{"compound": "ZrZn", "space_group": "Pm-3m", "method": "optB88-vdW//rev-vdW-DF2", "remark": "not checked against measurements", "heat of formation [eV per atom]": -0.30}
{"compound": "non-crystalline HfO2 with 6.7 surface OH groups per square nanometer", "system": "tetrakis(dimethylamido)hafnium adsorbed on a full inhibitor layer of chlorotrimethylsilane (bound by SiMe3Cl + H* → SiC3H9* + HCl; 2.5 per nm²), 1.19 nm² supercell", "method": "r2SCAN+rVV10", "remark": "one patch of a glass that a learned potential made", "shortest H–Hf distance between the molecule and the surface (H in the molecule, Hf in the surface) [Å]": 3.12, "vertical position of the precursor's Hf atom relative to the topmost non-hydrogen atom of the unperturbed layer, positive above [Å]": 0.7, "net charge of the adsorbed molecule by Bader charge analysis [e]": 0.01}
{"compound": "Al2Ti", "space_group": "Cmmm", "system": "0.2 at.% excess Al, with the a axis shorter than b", "method": "RPBE + dilute-defect thermodynamics", "remark": "the same calculation in r2SCAN missed its lab check on diffusion in compounds; a lower path may exist", "effective activation energy of Ti vacancy diffusion along the c axis at 300 °C (formation + migration) [eV]": 3.53, "Q_eff for c-axis diffusion via divacancies at 300 °C, E_f + Em [eV]": 3.96}
{"compound": "the gas-phase reaction Al(CH3)3 + Si(OH)(OSiH3)3 → Al(OSi(OSiH3)3)(CH3)2 + CH4", "system": "second reactant: a molecular model of a lone silanol; surface modeled: silica", "method": "ωB97X-D3(BJ)", "r(Al–C) of the reacting bond in the first reactant [Å]": 1.96, "Mayer bond order in reactant 1 of the Al–C bond involved in the reaction": 1.05, "Al Hirshfeld charge (first reactant) [e]": 0.59, "reacting H-O bond distance in reactant 2 [Å]": 0.96, "Mayer bond order of the reacting H-O bond in the second reactant": 0.93}